compound & symmetry & case & theory & result \\
\hline
MoSe$_4$W & P$\bar{6}$m2 & - & PBE+D3(BJ) & unit-cell edge length a 3.279 angstrom; c 12.76 angstrom; ρ$_{calc}$ 8.325 g/cc; avg. NN distance r$_{NN}$ 2.532 angstrom; d$_{min}$(Mo–first shell) 2.528 angstrom; maximum distance from Mo to its first-shell neighbors 2.528 angstrom \\
CoSiTi & P$\bar{6}$2m & biaxial ε$_∥$ = -4.5%, (0001) plane & PBEsol & unit-cell edge length a 5.696 angstrom; c 3.843 angstrom; ρ$_{calc}$ 6.223 g/cc; avg. NN distance r$_{NN}$ 2.339 angstrom; d$_{min}$(Co–first shell) 2.211 angstrom; maximum distance from Co to its first-shell neighbors 2.941 angstrom \\